Simulation summary

1. WAl₄ intermetallic in Cm, DFT-r2SCAN optimised structure, c0 < a0 < b0: LAK ρ×λ figure of merit (constant mean free path, from the isotropic average of the conductivity tensor) 33.9 ×10⁻¹⁶ Ω m²
2. MgO (magnesium oxide) in Fm3̄m, brittle cleavage parallel to the (100) crystallographic plane, interlayer spacing 2.10 Å at the cut, mixed Mg/O termination on both faces: DFT-r2SCAN cleavage stress σ at an opening of 0.15 Å (unrelaxed) 14.9 GPa, cleavage stress σ at an opening of 0.3 Å (unrelaxed) 19.5 GPa, cleavage stress σ at an opening of 0.38 Å (unrelaxed) 19.9 GPa, cleavage stress σ at an opening of 0.45 Å (unrelaxed) 19.6 GPa, cleavage stress σ at an opening of 0.6 Å (unrelaxed) 17.7 GPa, cleavage stress σ at an opening of 0.8 Å (unrelaxed) 14.1 GPa